DFT results

## monoclinic HfO$_{2}$ (P2$_{1}$/c), technetium at the hafnium position, energetically preferred configuration in each charge state
DD-r²SCAN results
remark: the supercell may bias an open shell's anisotropy; not checked against measurements
dΔE_f/dε for (001) in-plane biaxial strain (positive in tension), q = -1, εF = 0 at the VBM: 9 meV/%
rate of change of formation energy with axial tensile strain, stress applied along [100] only, charge -1, electron chemical potential at the valence band maximum: -66 meV/%

## alpha-Al2O3 (R-3c), Mg on Al's site next to a vacancy of O, in its lowest form at each charge
DD-r²SCAN results
remark: the supercell may bias an open shell's anisotropy; not checked against measurements
formation energy sensitivity to equibiaxial tensile strain in the (001) plane for the defect with charge 0, ∂E_form/∂ε: -99 meV/%
strain derivative of the defect formation energy for uniaxial stress along [100] (tensile strain positive), charge state 0, minimum over defect orientations: -56 meV/%
highest slope of formation energy vs. tensile strain among defect orientations, uniaxial stress along [100], charge 0: -11 meV/%

## alpha-quartz SiO₂ (No. 154), Pt_Si, most stable configuration of each charge state
HSE06 results
remark: a doubtful state; the supercell may bias an open shell's anisotropy; depends on the cell's size; not checked against measurements
dΔE_f/dε for (001) in-plane biaxial strain (positive in tension), q = -1, εF = 0 at the VBM: -102 meV/%
dE_f/dε for uniaxial stress ∥ [100] (ε > 0 in tension, q = -1, EF = E_VBM, min. over orientations): -83 meV/%
maximum strain derivative of the defect formation energy over orientations, uniaxial tension along [100], charge state -1, Fermi level at the VBM: 17 meV/%

## monoclinic ZrO₂ (No. 14), (Ge_Zr + V_O) complex, most stable configuration of each charge state
HSE06 results
remark: the supercell may bias an open shell's anisotropy; not checked against measurements
dΔE_f/dε for (001) in-plane biaxial strain (positive in tension), q = -1, εF = 0 at the VBM: -75 meV/%
rate of change of formation energy with axial tensile strain, stress applied along [100] only, charge -1, electron chemical potential at the valence band maximum: -67 meV/%

## HfZrO4 (Pc), F on O's site, an ordered alloy, in its lowest form at each charge
DD-r²SCAN results
remark: the supercell may bias an open shell's anisotropy; not checked against measurements
formation energy sensitivity to equibiaxial tensile strain in the (001) plane for the defect with charge 0, ∂E_form/∂ε: -29 meV/%
strain derivative of the defect formation energy under uniaxial tension along [100], charge state 0: 7 meV/%

## β-Si₃N₄, (Al_Si + V_N) complex, most stable configuration of each charge state
r2SCAN results
remark: the supercell may bias an open shell's anisotropy; not checked against measurements
dΔE_f/dε for (001) in-plane biaxial strain (positive in tension), q = -1, εF = 0 at the VBM: -35 meV/%
dE_f/dε for uniaxial stress ∥ [100] (ε > 0 in tension, q = -1, EF = E_VBM, min. over orientations): -110 meV/%
maximum strain derivative of the defect formation energy over orientations, uniaxial tension along [100], charge state -1, Fermi level at the VBM: 44 meV/%

## cuprite Cu₂O, Hᵢ, most stable configuration of each charge state
HSE06 results
remark: the supercell may bias an open shell's anisotropy; not checked against measurements
lowest (most negative or least positive) strain derivative of the formation energy among defect orientations, (001) biaxial tension, q = 0: -22 meV/%
maximum dE_f/dε over defect orientations for biaxial tensile strain in the (001) plane, charge state 0: 28 meV/%
strain derivative of the defect formation energy for uniaxial stress along [110] (tensile strain positive), charge state 0, minimum over defect orientations: -7 meV/%
highest slope of formation energy vs. tensile strain among defect orientations, uniaxial stress along [110], charge 0: 9 meV/%

## InGaZnO₄ (No. 10), W_Ga, ordered cation arrangement, most stable geometry at each charge q
HSE06 results
remark: the supercell may bias an open shell's anisotropy; not checked against measurements
dΔE_f/dε for (001) in-plane biaxial strain (positive in tension), q = +2, εF = 0 at the VBM: 74 meV/%
rate of change of formation energy with axial tensile strain, stress applied along [100] only, charge +2, electron chemical potential at the valence band maximum: 16 meV/%

## Si2N2O (Cmc21), Mn on Si's site, in its lowest form at each charge
HSE06 results
remark: the supercell may bias an open shell's anisotropy; not checked against measurements
formation energy sensitivity to equibiaxial tensile strain in the (001) plane for the defect with charge 0, ∂E_form/∂ε: -78 meV/%
strain derivative of the defect formation energy under uniaxial tension along [100], charge state 0: -57 meV/%

## cubic Y₂O₃ (No. 206), (N_O + V_Y) complex, most stable configuration of each charge state
r2SCAN results
remark: the supercell may bias an open shell's anisotropy; not checked against measurements
lowest (most negative or least positive) strain derivative of the formation energy among defect orientations, (001) biaxial tension, q = 0: -87 meV/%
maximum dE_f/dε over defect orientations for biaxial tensile strain in the (001) plane, charge state 0: 27 meV/%
strain derivative of the defect formation energy for uniaxial stress along [110] (tensile strain positive), charge state 0, minimum over defect orientations: -63 meV/%
highest slope of formation energy vs. tensile strain among defect orientations, uniaxial stress along [110], charge 0: 85 meV/%

## tetragonal GeO₂, (V_O + V_O) complex, most stable configuration of each charge state
HSE06 results
remark: the supercell may bias an open shell's anisotropy; not checked against measurements
dΔE_f/dε for (001) in-plane biaxial strain (positive in tension), q = +1, εF = 0 at the VBM: -250 meV/%
rate of change of formation energy with axial tensile strain, stress applied along [100] only, charge +1, electron chemical potential at the valence band maximum: -69 meV/%

## monoclinic Ga₂O₃, Ag_Ga, most stable configuration of each charge state
HSE06 results
remark: the supercell may bias an open shell's anisotropy; not checked against measurements
dΔE_f/dε for (001) in-plane biaxial strain (positive in tension), q = +1, εF = 0 at the VBM: -68 meV/%
rate of change of formation energy with axial tensile strain, stress applied along [100] only, charge +1, electron chemical potential at the valence band maximum: 16 meV/%